First-principles data

r2SCAN-D4//ωB97X-D3(BJ) predicts that gaseous TaOI (name: iodooxotantalum) (remark: not checked against measurements; a ground state's spin is unsure; lacks much of the ion's spin-orbit lowering) has an adiabatic electron affinity E<sub>ea</sub> of 1.83 eV.
rev-vdW-DF2 predicts that the reaction Al(dmap)I2* → Al(dmap)I* + I* on Al/Cu-terminated η2-CuAl(001) (axes b < c < a) (dmap: 1-dimethylamino-2-propoxide) has an Al-I bond length in the transition state (breaking bond) of 3.54 angstrom, a ν‡ (magnitude of the imaginary frequency, fixed slab) of 89 cm-1, a net Bader charge on the adsorbate in the activated complex of -1.48 e and a change in forward activation energy on including zero-point energy of -0.02 eV.
DFT-HSE06 gives an interstitial hydrogen atom paired with fluorine on the oxygen site in θ-Al<sub>2</sub>O<sub>3</sub> (charge +1, spin 1/2, on the O site with 3 Al at a mean 1.83 Å, about C1 symmetry, nucleus: O with 4 Al at 1.77 to 2.00 Å, 2.25 Å from the atom with the most spin) (remark: this charge is never the stable one) a ¹⁷O HFC principal value A<sub>ii</sub> (lowest in magnitude) of -22.4 MHz, a ¹⁷O HFC principal value A<sub>ii</sub> (second largest in magnitude) of -22.5 MHz, a ¹⁷O HFC principal value A<sub>ii</sub> (greatest in magnitude) of -40.4 MHz and an A<sub>iso</sub>^core(¹⁷O) of 4.17 MHz.
r2SCAN ΔSCF on HSE06 geometries predicts that a Si atom (bonded to 1 O at 1.66 Å and 2 C at 1.88 Å; 1.8 Å from the defect's centre; 0.9 Å into the 4H-SiC from the interface at the Si face (0001) of 4H-SiC) at a C vacancy (charge 0; 1.3 Å into the 4H-SiC from the interface at the Si face (0001) of 4H-SiC) in a stack of SiO2 on the polar faces of 4H-SiC (remark: atoms' shifts narrowly missed their lab check; one small model of the interface; atoms move off their sites; the frozen core made Si's shifts 12% too large in test molecules) has a ΔBE (Si 2p, same atom, with defect minus without) of -0.28 eV.
optB88-vdW//rev-vdW-DF2 predicts that adsorbed AlI<sub>3</sub> on CoAl(110) (mixed Al/Co termination, CH<sub>2</sub>CHCH<sub>2</sub> precoverage 3.3 nm⁻²) (cell cross-section 0.91 nm^2) (remark: the same calculation in rev-vdW-DF2 missed its lab check on clean surfaces; an adsorbate has partly split; it may split as it lands; a ligand has nearly left the adsorbed molecule) has a change in adsorption energy relative to the clean surface (positive = weaker binding) of 1.44 eV.
DD-RSH-CAM predicts that an interstitial oxygen atom in ordered Mg<sub>0.5</sub>Zn<sub>0.5</sub>Se [P-4m2, #115] (chemically ordered alloy) (remark: a lower state may be missing; this method missed its lab check) has a highest stable charge q of 1 e and a lowest stable charge state q of -2 e.
DFT-HSE06 gives antimony on the tin site paired with aluminum on the tin site in cassiterite (SnO<sub>2</sub>) (charge +1, spin 1/2, about C1 symmetry, nucleus: Sn with 6 O at 2.06 to 2.11 Å, 3.67 Å from the atom with the most spin) (remark: the isotropic part lacks core polarization) an a<sub>iso</sub>(¹¹⁹Sn) of 18.1 MHz and an A<sub>dip</sub>(¹¹⁹Sn) (A∥ = A<sub>iso</sub> + 2A_dip) of -0.45 MHz.
DFT-PBEsol predicts that the band of the rock of CH2 bonded to C and N (mixed with the rock of CH3 bonded to C; 6 modes per cell) at the reacting site after the step Si-H* + Hf(NEt2)4 → Si-Hf(NEt2)3* + HNEt2 on H-passivated Si(100)-2×1 surface made up of H–Si–Si–H dimers (supercell cross-section 1.2 nm²) (remark: not checked against measurements; the product may have lower forms) has an integrated IR absorption intensity per cell, polarised along the surface normal of 1.7 km/mol.
DD-PBE0 on HSE06 geometries gives yttrium on the hafnium site paired with lanthanum on the hafnium site in hafnon (HfSiO<sub>4</sub>) (charge 0, spin 1, about C1 symmetry, nucleus: Hf with 8 O at 2.03 to 2.29 Å, 2.09 Å from the atom with the most spin) (remark: the defect's images may have set the spin's place) a Voronoi spin population of the atom of -0.013 electrons.
r2SCAN ΔSCF on HSE06 geometries predicts that a Si atom (bonded to 4 Si at 2.35 to 2.62 Å; 2.1 Å from the defect's centre; 0.7 Å into the Si from the interface) at a Si vacancy (charge -2; 2.0 Å into the Si from the interface) in a stack of coherently strained Si<sub>0.5</sub>Ge<sub>0.5</sub> on (001) silicon (remark: atoms' shifts narrowly missed their lab check; one small model of the interface; the frozen core made Si's shifts 12% too large in test molecules) has a ΔBE (Si 2p, same atom, with defect minus without) of -0.84 eV.
r2SCAN-D4//ωB97X-D3(BJ) predicts that dissociative ionization of gaseous SbH<sub>2</sub>(NiPr<sub>2</sub>) to SbH<sub>2</sub>⁺ + NiPr<sub>2</sub> + 2e⁻ by electron impact (remark: not checked against measurements) has a 0 K thermochemical limit for the reaction of 10.58 eV.
harmonic transition-state theory on rev-vdW-DF2 predicts that the reaction NH* + O* → OH* + N* on Si/Ti-terminated C54-TiSi2(131) (axes a < b < c) (remark: this method missed its lab check on barriers) has a log10 k<sub>fwd</sub> (s⁻¹ per site, unit coverages) at 200 °C of -6.5, a log10 k<sub>fwd</sub> (s⁻¹ per site, unit coverages) at 300 °C of -3.1, a log10 k<sub>fwd</sub> (s⁻¹ per site, unit coverages) at 400 °C of -0.7 and a 300 °C reverse rate constant per site at unit coverages, log10(k/s⁻¹) of 2.9.
r2SCAN+rVV10 predicts that a Si atom (in C4H13N2Si; bonded to H and 2 N, and to Si of the surface) of the adsorbed product of the step Si-H* + SiH(NMe2)3 → Si-SiH(NMe2)2* + HNMe2 on (2×1)-reconstructed Si<sub>0.5</sub>Ge<sub>0.5</sub>(100) with each dimer atom capped by a single H (θ = 0.82 nm⁻²) (remark: one random arrangement of the alloy; the product may have lower forms) has a bond distance R(Si–H) of 1.48 angstrom, a bond distance R(Si–N) of 1.72 angstrom, a Si–Si bond length to the surface of 2.35 angstrom and a height relative to the topmost heavy atom of the surface before adsorption of 2.3 angstrom.
r2SCAN + one-dimensional multiphonon theory with HSE06 coupling gives silver on the indium site in c-In<sub>2</sub>O<sub>3</sub> (6-coordinate In site, mean In–O bond length 2.19 Å, spin-only moments 0 μB (charge 0) and 1 μB (charge -1)) (remark: depends on where the coupling is taken; such values missed their lab check badly, and real capture can be far faster) a direct multiphonon electron capture cross-section at 300 K, charge state 0 of 3.4e-21 cm².
HSE06 on r2SCAN geometries gives an O atom (bonded to 2 In and 2 Zn at 2.06 to 2.20 Å) in amorphous 2:1:2 indium-gallium-zinc oxide (melt-quench model no. 5, without defects) (remark: such values missed their lab check; a learned potential made the glass) a ¹⁷O quadrupole coupling C_Q (eQV_zz/h) of 3.29 MHz.
PBE0-D3(BJ) on r2SCAN+rVV10 geometries gives one Ar atom in non-crystalline Na<sub>2</sub>Si<sub>2</sub>O<sub>5</sub> (remark: not checked against measurements; a learned potential made the glass) an overall permeation barrier along the optimal minimum-energy path (MEP) through the glass, referenced to the isolated gas species (5-cell median) of 1.67 eV and a migration barrier from the lowest-energy site to the highest saddle point on the most favorable path through the glass, median across 5 simulation cells of 1.58 eV.
DFT-HSE06 gives a missing nitrogen atom paired with boron on the aluminum site in wurtzite AlN [P6<sub>3</sub>mc, #186] (total magnetization (μB): 1 for q = -2, 0 for q = -3, metastable minimum for q = -2) (remark: it has rearranged away from the named sites; one charge is never the lowest (negative U); the same atoms are lower as another defect; such values missed their lab check) a reorganisation energy λ for q = -2, starting at the q = -3 equilibrium geometry of 0.91 eV, a S<sub>HR</sub> in charge state -2, from the geometry of charge state -3 of 20, a ħω_eff, charge state q = -2, along the -2/-3 configuration coordinate of 39 meV, a reorganisation energy λ for q = -3, starting at the q = -2 equilibrium geometry of 0.93 eV, a S<sub>HR</sub> in charge state -3, from the geometry of charge state -2 of 19 and a ħω_eff, charge state q = -3, along the -2/-3 configuration coordinate of 42 meV.
DFT-r2SCAN gives a Ge dangling bond backed by two Si and one Ge near the interface of SiO<sub>2</sub> on relaxed Si<sub>0.25</sub>Ge<sub>0.75</sub>(001) (0.9 Å into the Si0.25Ge0.75 from interface 1, total charge -1, reaction: Ge-H + H in a bond of the channel → bare Ge + H2) (remark: one path at one site in one model; the bonds that change differ from those named; only H's modes are counted; the same calculation in HSE06 missed its lab check) a ZPE correction to the forward barrier (H) of -0.056 eV, a ΔZPE of the forward barrier for D of -0.040 eV, a ΔE<sub>ZPE</sub>,rev (H) of 0.012 eV, a ΔE<sub>ZPE</sub>,rev (D) of 0.008 eV, a zero-point vibrational energy (ZPVE) correction to the energy of reaction, with H of -0.068 eV and a zero-point energy contribution to ΔE of reaction, with deuterium of -0.048 eV.
DFT-HSE06 gives an interstitial titanium atom in ordered Mg<sub>0.75</sub>Cd<sub>0.25</sub>Te [P-43m, #215] (chemically ordered alloy) (remark: a lower state may be missing; spin-orbit coupling matters here, and is left out; less sure for a partly filled d or f shell; a charge may not be stable; the host's gap may be too narrow; this method missed its lab check) a (+2/+3) thermodynamic transition level above the valence band edge of 0.04 eV and a (+2/+3) thermodynamic transition level below the conduction band edge of 2.71 eV.
RPBE//r2SCAN+rVV10 gives the etch step (*O)2SiF2 + HF(g) + NH3(g) → (*O)SiF3 + *OH + NH3(g) (HF breaking the Si-O back bond, with NH3 as the proton's relay; once the site has reacted with 2 HF) on bare α-quartz SiO2(0001), closed by siloxane bridges (1.44 nm² cell) (remark: r2SCAN+rVV10 missed its lab check on barriers; a barrierless path may exist; a higher saddle may lie on the way; the saddle covers only a later part of the step; the saddle covers only part of the step) a reverse barrier from the adsorbed products of 0.19 eV.
r2SCAN ΔSCF predicts that an O atom (neighbours Zn at 1.94 Å (which has 4 O), Zn at 1.95 Å (4 O), Zn at 1.97 Å (4 O), Zn at 2.09 Å (4 O); 2.63 Å from the defect) at interstitial H (charge -1; as H on metal; nearest metals Zn at 1.8 Å, Zn at 1.8 Å, Zn at 2.6 Å, Zn at 2.8 Å and Zn at 2.8 Å) in amorphous gallium zinc oxide with an atomic Ga:Zn ratio of 1:5 (remark: not checked against measurements; a learned potential made the glass; usually not the lowest form at this charge; without the cell's charged background, about 0.2 eV higher per unit of positive charge) has an O 1s binding energy relative to the average for oxygen in the defect-free film of -0.77 eV.
rev-vdW-DF2 predicts that the reaction Cu(dmap)* → Cu(CH3N(CH3)CH2C(CH3)O)* + H* on Al/Cu-terminated θ-CuAl2(101) (dmap: 1-dimethylamino-2-propoxide) (remark: this method missed its lab check; the barrier may be too low, as DFT didn't follow the whole path) has an activation barrier relative to the adsorbed reactant of 1.71 eV.
DFT-HSE06 gives a-La<sub>2</sub>O<sub>3</sub>/a-HfO<sub>2</sub> interface with a nearby oxygen vacancy (site with 1 Hf and 2 La neighbors in amorphous La<sub>2</sub>O<sub>3</sub>, 1.5 Å away from interface 2) (remark: one site in one model; the glass itself may hold the carrier; this method missed its lab check; includes rebonding) a vertical transition level relative to the a-La<sub>2</sub>O<sub>3</sub> valence band maximum, q = +1 → 0 of 4.88 eV, an E<sub>relax</sub> after vertical transition (+1 → 0) of 0.89 eV, a vertical transition level relative to the a-La<sub>2</sub>O<sub>3</sub> valence band maximum, q = 0 → +1 of 2.97 eV, an E<sub>relax</sub> after vertical transition (0 → +1) of 1.02 eV and a mass-weighted structural difference between the equilibrium geometries in charge states +1 and 0 of 12.3 amu^½ Å.
ωB97X-D3(BJ) predicts that the gas-phase abstraction Cu(P(CH3)3)Cp + OH → Cu(P(CH2)(CH3)2)Cp + H2O has a Cu Hirshfeld charge (first product) of 0.28 e, a distance between the newly bonded O and H atoms in the second product of 0.96 angstrom, an O-H Mayer BO (bond formed, product 2) of 1.00 and a q<sub>Hirshfeld</sub>(O) in product 2 of -0.33 e.
DFT-r2SCAN predicts that an O atom (bonded to 2 Ga and 2 Zn; 3.27 Å from the defect) at an O vacancy (charge 0; the missing O was bonded to 2 Ga and 1 Zn; nearest metals Ga at 1.6 Å, Ga at 1.9 Å, Zn at 2.6 Å, Ga at 3.0 Å and Ga at 3.1 Å) in amorphous 1:2:1 indium-gallium-zinc oxide (remark: not checked against measurements; a learned potential made the glass; with the core hole its sign may differ) has an initial-state O 1s core-level shift (CLS) from the mean O binding energy in the defect-free film of 0.11 eV and an O 1s binding energy shift without final-state effects, relative to the same atom in the absence of the defect of -0.05 eV.
DFT-r2SCAN predicts that a Zn atom (bonded to 5 O; 3.29 Å from the defect) at an O vacancy holding one H (charge +1; as H on metal; the missing O was bonded to 2 In and 2 Zn; nearest metals Zn at 1.9 Å, Zn at 2.0 Å, In at 2.2 Å, In at 2.4 Å and Ga at 3.3 Å) in amorphous 5:1:3 indium-gallium-zinc oxide (remark: such values missed their lab check; a learned potential made the glass) has a C_Q (e²qQ/h) of ⁶⁷Zn of -17.5 MHz and a η (EFG) of 0.72.
r2SCAN ΔSCF on HSE06 geometries gives a Ga atom (bonded to 4 O at 1.81 to 1.89 Å; 2.4 Å from the defect's centre; 0.4 Å into the amorphous InGa3Zn2O8 from the interface) at an O vacancy (charge +2; 0.2 Å into the amorphous InGa3Zn2O8 from the interface) in a stack of amorphous Al2O3 on amorphous InGa3Zn2O8 (remark: atoms' shifts narrowly missed their lab check; one small model of the interface; includes a wider rearrangement of the stack) a ΔBE (Ga 2p, same atom, with defect minus without) of 0.46 eV.
DFT-r2SCAN predicts that interstitial H in amorphous In-Hf oxide (In:Hf = 5:1) (mean over O sites bonded to 2 In + 1 Hf) (remark: a learned potential made the glass; not checked against measurements) has an energy offset from the mean O site, q = +1 of -0.21 eV.
DFT-r2SCAN gives O on C's site at the double Shockley stacking fault (6,2) on (0001) in SiC [P63mc] (4H polytype, Zhdanov numbers counted towards the Si face, charge 0) (remark: not checked against measurements; a lower structure may be missing) a segregation energy at the site closest to the fault plane (negative = bound) of -0.441 eV.
DFT-HSE06 gives a native oxygen interstitial paired with titanium on the gallium site in beta-Ga<sub>2</sub>O<sub>3</sub> [C2/m, #12] (charge 0, spin 1/2, on the Ga site with 6 O at a mean 2.00 Å, about C1 symmetry, nucleus: O with 3 Ga at 1.84 to 1.93 Å, 2.24 Å from the atom with the most spin) (remark: this charge is never the stable one) a ¹⁷O HFC principal value A<sub>ii</sub> (lowest in magnitude) of -15.2 MHz, a ¹⁷O HFC principal value A<sub>ii</sub> (second largest in magnitude) of -15.7 MHz, a ¹⁷O HFC principal value A<sub>ii</sub> (greatest in magnitude) of -64.4 MHz and an A<sub>iso</sub>^core(¹⁷O) of 13.4 MHz.
DD-PBE0 on HSE06 geometries predicts that a missing phosphorus atom paired with silicon on the gallium site in zinc-blende GaP [F-43m, #216] (charge +1, spin 1/2, about Cs symmetry, nucleus: Ga with 4 P at 2.36 to 2.37 Å, 7.66 Å from the atom with the most spin, mean of 2 alike) (remark: this charge is never the stable one) has a Voronoi spin population of the atom of 0.010 electrons.
rev-vdW-DF2 gives CCCHCHO/Rh(100) (remark: this method missed its lab check) a formation energy E<sub>f</sub> with respect to gaseous CH<sub>4</sub>, H<sub>2</sub>O and H<sub>2</sub> of 4.27 eV.